{"formula": "FrLuSe2", "sg": "R-3m", "xc": "DFT (PBEsol)", "theoretical minimum direct band gap [eV]": 1.836}
{"formula": "Al6PAs5", "sg": "C222, no. 21", "case": "+1.5% biaxial strain in the (001) plane, other dimensions held", "xc": "DD-r²SCANH", "theoretical minimum direct band gap [eV]": 2.219}
{"formula": "SnB2TiS6", "sg": "R-3, no. 148", "xc": "DFT (PBEsol)", "remark": "doubtful: the gap is so narrow that the bands may be crossed or inverted", "theoretical minimum direct band gap [eV]": 0.286}
{"formula": "Pb2AgLiI6", "sg": "R3, no. 146", "case": "at 6 GPa", "xc": "DSH", "theoretical minimum direct band gap [eV]": 3.600}
{"formula": "HfSSe", "sg": "P3m1", "xc": "HSE06+D3(BJ)", "theoretical minimum direct band gap [eV]": 1.364}
{"formula": "YBaSe2F", "sg": "P4/mmm, no. 123", "xc": "BEEF-vdW", "theoretical minimum direct band gap [eV]": 1.961}
{"formula": "ordered SnS1.5Se0.5", "sg": "Ima2, no. 46", "case": "-1% biaxial strain in the (001) plane", "xc": "r2SCAN meta-GGA", "theoretical minimum direct band gap [eV]": 1.121}
{"formula": "SnCdPbS3", "sg": "P3m1, no. 156", "case": "-0.75% biaxial strain in the (0001) plane", "xc": "HISS", "theoretical minimum direct band gap [eV]": 1.131, "E_strain [meV atom⁻¹]": 0.906, "direction-averaged in-plane stress σip (positive for tension) [GPa]": -0.830}
{"formula": "Ta2CaO6", "sg": "P-31m, no. 162", "xc": "HSE06 hybrid DFT", "theoretical minimum direct band gap [eV]": 5.352}
{"formula": "CsIF6", "sg": "R-3", "case": "-2% biaxial strain in the (10-10) plane", "xc": "mBJ", "theoretical minimum direct band gap [eV]": 4.753}
{"formula": "NaLaOSe", "sg": "P4/nmm, no. 129", "xc": "BEEF-vdW", "theoretical minimum direct band gap [eV]": 2.789}
{"formula": "FeSeS", "sg": "Pmn21", "case": "+0.75% shear strain between [010] and [001]", "xc": "RS-DDH", "theoretical minimum direct band gap [eV]": 1.678}
{"formula": "ordered Ga0.75Al0.25As", "sg": "P-4m2, no. 115", "xc": "HSE06 hybrid DFT", "theoretical minimum direct band gap [eV]": 1.693, "experimental value": "Ga0.75Al0.25As (alloy, F-43m): band gap 1.81 eV (film, 300 K, direct, reflectivity)"}
{"formula": "RbLi2YCl6", "sg": "R-3", "case": "at 4 GPa", "xc": "HSE06 hybrid DFT", "theoretical minimum direct band gap [eV]": 6.884}
{"formula": "RhAlF6", "sg": "R-3, no. 148", "xc": "GLLB-SC", "theoretical minimum direct band gap [eV]": 3.672}
{"formula": "B2PSb", "sg": "R3m", "case": "+1% uniaxial strain along [11-20]", "xc": "HSE06 hybrid DFT", "theoretical minimum direct band gap [eV]": 1.632}
{"formula": "YAl3O6", "sg": "R3", "xc": "HISS", "theoretical minimum direct band gap [eV]": 8.128}
{"formula": "SnPtZr", "sg": "F-43m, no. 216", "xc": "HSE06 hybrid DFT", "theoretical minimum direct band gap [eV]": 2.163}
{"formula": "HfGa2CdO6", "sg": "P-3m1, no. 164", "xc": "HSE06+D3(BJ)", "theoretical minimum direct band gap [eV]": 2.740}
{"formula": "Cd2Tl3Cl7", "sg": "I4/mmm, no. 139", "xc": "HISS+SOC", "theoretical minimum direct band gap [eV]": 4.524}
{"formula": "NbRhO4", "sg": "I4_1md, no. 109", "xc": "HSE06 hybrid DFT", "theoretical minimum direct band gap [eV]": 2.530}
{"formula": "ordered Mg0.5Hg0.5S", "sg": "Pmc2_1, no. 26", "xc": "DD-r²SCANH", "theoretical minimum direct band gap [eV]": 2.596}
{"formula": "SnPb2O4", "sg": "P1", "case": "+4.5% biaxial strain in the (001) plane, other dimensions held", "xc": "PBE0", "theoretical minimum direct band gap [eV]": 3.400}
{"formula": "HgBa3N2O", "sg": "P4/mmm, no. 123", "xc": "HSE06 hybrid DFT", "theoretical minimum direct band gap [eV]": 0.990, "Voigt–Reuss–Hill shear modulus [GPa]": 31.34, "E_Hill [GPa]": 80.28, "C11 [GPa]": 92.58, "C12 [GPa]": 30.13, "C13 [GPa]": 40.73}
{"formula": "Be4SO7", "sg": "F-43m, no. 216", "xc": "DFT-LDA", "theoretical minimum direct band gap [eV]": 0.850}
{"formula": "SrScS2Cl", "sg": "C2/m", "xc": "DD-r²SCANH", "theoretical minimum direct band gap [eV]": 4.193}
{"formula": "Ga2CaS3Se", "sg": "P1, no. 1", "xc": "AM05", "theoretical minimum direct band gap [eV]": 2.841}
{"formula": "TlAsF6", "sg": "R-3m, no. 166", "xc": "r²SCAN0", "theoretical minimum direct band gap [eV]": 7.357}
{"formula": "ZrHfS2Te2", "sg": "P3m1, no. 156", "xc": "HSE06 hybrid DFT", "remark": "doubtful", "theoretical minimum direct band gap [eV]": 0.837}
{"formula": "Ca2NI", "sg": "P6_3/mmc, no. 194", "case": "at 0.5 GPa", "xc": "HSE06 hybrid DFT", "theoretical minimum direct band gap [eV]": 3.504}
{"formula": "LN-type TiZnO3", "case": "-3% uniaxial strain along [0001]", "xc": "PBEsol+U", "theoretical minimum direct band gap [eV]": 3.486, "experimental value": "unstrained TiZnO3 (R-3): band gap 3.1 eV"}
{"formula": "Sn2SrBaN4", "sg": "I-4, no. 82", "case": "-0.5% uniaxial strain along [110]", "xc": "DSH+SOC", "theoretical minimum direct band gap [eV]": 2.700}